DFT results

We ran r2SCAN-D4//ωB97X-D3(BJ) on the splitting of a free BiI₃ molecule into neutral BiI₂ and I fragments (remark: not checked against measurements) and found that its bond dissociation energy at 0 K is 1.93 eV. We ran B2GP-PLYP-D3(BJ)//ωB97X-D3(BJ) on the gas-phase dissociation SnMe3(dmae) → SnMe3 + dmae (dmae: 2-dimethylaminoethoxo) (remark: not checked against measurements) and found that its bond dissociation energy at 0 K is 3.73 eV. We ran PBE0-D3(BJ)//ωB97X-D3(BJ) on the gas-phase dissociation MoCpF2 → MoCpF + F (remark: not checked against measurements; a ground state's spin is unsure) and found that its bond dissociation energy at 0 K is 4.74 eV. We ran ωB97M-V//ωB97X-D3(BJ) on the gas-phase dissociation AlCl3(NH3) → AlCl3 + NH3 (remark: not checked against measurements) and found that its bond dissociation energy at 0 K is 1.57 eV. We ran B2GP-PLYP-D3(BJ)//ωB97X-D3(BJ) on the splitting of a free OsOF₄ molecule into neutral OsF₄ and O fragments (remark: not checked against measurements; a ground state's spin is unsure) and found that its bond dissociation energy at 0 K is 5.09 eV. We ran B2GP-PLYP-D3(BJ)//ωB97X-D3(BJ) on the gas-phase dissociation GeMe3 → GeMe2 + CH3 (remark: not checked against measurements; a structure keeps a stray imaginary mode) and found that its bond dissociation energy at 0 K is 2.05 eV. We ran B2GP-PLYP-D3(BJ)//ωB97X-D3(BJ) on the gas-phase dissociation MoCl3(NMe2) → MoCl3 + NMe2 (remark: not checked against measurements) and found that its bond dissociation energy at 0 K is 3.08 eV. We ran B2GP-PLYP-D3(BJ)//ωB97X-D3(BJ) on the gas-phase dissociation TiCpF3 → TiCpF2 + F (remark: not checked against measurements) and found that its bond dissociation energy at 0 K is 5.38 eV. We ran CCSD(T)//ωB97X-D3(BJ) on the gas-phase dissociation Si(vinyl)F → SiF + C2H3 (remark: not checked against measurements) and found that its bond dissociation energy at 0 K is 3.66 eV. When the gas-phase dissociation TaOF3 → TaF3 + O is calculated with PBE0-D3(BJ)//ωB97X-D3(BJ) (remark: not checked against measurements), the bond dissociation energy at 0 K is 7.90 eV. We ran r2SCAN-D4//ωB97X-D3(BJ) on the splitting of a free SnF₂I molecule into neutral SnF₂ and I fragments (remark: not checked against measurements) and found that its bond dissociation energy at 0 K is 0.75 eV. We ran CCSD(T)//ωB97X-D3(BJ) on the splitting of a free (SiF₃)₂O molecule into neutral SiF₃OSiF₂ and F fragments (parent molecule: hexafluorodisiloxane) (remark: not checked against measurements) and found that its bond dissociation energy at 0 K is 7.10 eV. We ran CCSD(T)//ωB97X-D3(BJ) on the gas-phase dissociation TeCl(OMe) → TeCl + OCH3 (remark: not checked against measurements) and found that its bond dissociation energy at 0 K is 2.30 eV. We ran r2SCAN-D4//ωB97X-D3(BJ) on the splitting of a free RhO(OH)₂ molecule into neutral Rh(OH)₂ and O fragments (remark: not checked against measurements) and found that its bond dissociation energy at 0 K is 4.55 eV. When the splitting of a free SiHBr₂ molecule into neutral SiHBr and Br fragments is calculated with PBE0-D3(BJ)//ωB97X-D3(BJ) (remark: not checked against measurements), the bond dissociation energy at 0 K is 2.85 eV. When the gas-phase dissociation AlH(CF3) → AlH + CF3 is calculated with r2SCAN-D4//ωB97X-D3(BJ) (remark: not checked against measurements), the bond dissociation energy at 0 K is 2.00 eV. We ran B2GP-PLYP-D3(BJ)//ωB97X-D3(BJ) on the unimolecular gas-phase decomposition of Ti(SH)₂ to Ti(SH) + SH (remark: not checked against measurements) and found that its bond dissociation energy at 0 K is 3.77 eV. When the gas-phase dissociation SnMeI → SnMe + I is calculated with CCSD(T)//ωB97X-D3(BJ) (remark: not checked against measurements), the bond dissociation energy at 0 K is 2.74 eV. When the reaction As(SH)(g) → As(g) + SH(g) is calculated with B2GP-PLYP-D3(BJ)//ωB97X-D3(BJ) (remark: not checked against measurements), the bond dissociation energy at 0 K is 2.44 eV. When the splitting of a free MoCl₅(NH₂) molecule into neutral MoCl₄(NH₂) and Cl fragments is calculated with B2GP-PLYP-D3(BJ)//ωB97X-D3(BJ) (remark: not checked against measurements), the bond dissociation energy at 0 K is 1.46 eV. We ran CCSD(T)//ωB97X-D3(BJ) on the unimolecular gas-phase decomposition of Mg(O₂CH)₂ to Mg(O₂CH) + O₂CH (remark: not checked against measurements) and found that its bond dissociation energy at 0 K is 5.81 eV. When the gas-phase dissociation ZnMeF → ZnMe + F is calculated with ωB97M-V//ωB97X-D3(BJ) (remark: not checked against measurements), the bond dissociation energy at 0 K is 5.53 eV. We ran r2SCAN-D4//ωB97X-D3(BJ) on the gas-phase dissociation Si(NMe2)(OH) → Si(NMe2) + OH (remark: not checked against measurements) and found that its bond dissociation energy at 0 K is 4.96 eV. We ran CCSD(T)//ωB97X-D3(BJ) on the unimolecular gas-phase decomposition of ScCl₃(CO) to ScCl₃ + CO (remark: not checked against measurements) and found that its bond dissociation energy at 0 K is 0.73 eV. When the gas-phase dissociation SnCl2(thf) → SnCl(thf) + Cl (thf: tetrahydrofuran) is calculated with ωB97M-V//ωB97X-D3(BJ) (remark: not checked against measurements), the bond dissociation energy at 0 K is 4.15 eV. We ran ωB97M-V//ωB97X-D3(BJ) on the gas-phase dissociation SeS2 → SeS + S (remark: not checked against measurements; spin-contaminated) and found that its bond dissociation energy at 0 K is 2.28 eV. When the gas-phase dissociation GeH2MeCl → GeH2Cl + CH3 is calculated with PBE0-D3(BJ)//ωB97X-D3(BJ) (remark: not checked against measurements), the bond dissociation energy at 0 K is 3.29 eV. We ran PBE0-D3(BJ)//ωB97X-D3(BJ) on the gas-phase dissociation HfFCl3 → HfCl3 + F (remark: not checked against measurements) and found that its bond dissociation energy at 0 K is 6.71 eV. When the splitting of a free SiH₂(NSi₂H₆) molecule into neutral SiH(NSi₂H₆) and H fragments is calculated with CCSD(T)//ωB97X-D3(BJ) (remark: not checked against measurements), the bond dissociation energy at 0 K is 2.30 eV. We ran PBE0-D3(BJ)//ωB97X-D3(BJ) on the reaction Mn(O₂CH)(g) → Mn(g) + O₂CH(g) (remark: not checked against measurements) and found that its bond dissociation energy at 0 K is 3.86 eV. We ran B2GP-PLYP-D3(BJ)//ωB97X-D3(BJ) on the gas-phase dissociation GeCl2(OEt) → GeCl(OEt) + Cl (remark: not checked against measurements) and found that its bond dissociation energy at 0 K is 1.81 eV. When the gas-phase dissociation MoOCl(OEt) → MoO(OEt) + Cl is calculated with PBE0-D3(BJ)//ωB97X-D3(BJ) (remark: not checked against measurements), the bond dissociation energy at 0 K is 4.31 eV.